Simulation summary

[DFT-HSE06] alpha-Al2O3 (space group R-3c), pair made of Ga at the Al position and Cl at the O position, lowest-energy configuration for each charge state (remark: the supercell may bias an open shell's anisotropy; not checked against measurements): defect level E(+2/+1) − Ev, hydrostatic strain with ΔV/V₀ = +1.5% = 0.093 eV, thermodynamic transition level ε(+2/+1) relative to the valence band maximum under +2% biaxial strain in the (001) plane = 0.014 eV, ε(+2/+1) − E_VBM for the lowest-energy orientation under [100] uniaxial stress at -1% strain = 0.004 eV, ε(+2/+1) − E_VBM for the lowest-energy orientation under [100] uniaxial stress at +1% strain = 0.028 eV
[DFT-HSE06] zinc-blende CdTe (space group F-43m), vacancy of Te next to interstitial H, in its lowest form at each charge (remark: the pair may not be bound; not checked against measurements): defect level E(+3/+1) − Ev, hydrostatic strain with ΔV/V₀ = +1.5% = 0.206 eV, (+3/+1) transition level above the valence band maximum under +2% biaxial (001) in-plane strain, for the lowest-energy orientation = 0.103 eV, ε(+3/+1) − E_VBM for the lowest-energy orientation under [110] uniaxial stress at -1% strain = 0.005 eV, ε(+3/+1) − E_VBM for the lowest-energy orientation under [110] uniaxial stress at +1% strain = 0.093 eV